Calculated properties

## ordered Mo₀.₇₅W₀.₂₅ (Fm-3m)
SOGGA results
mean atomic volume: 15 Å³/atom

## Sc₂Sb₂S₃Te₃ (R-3m)
r2SCAN+D3(BJ) results
remark: without LO-TO splitting
highest phonon wavenumber at q = 0 (without LO–TO splitting): 289 cm^-1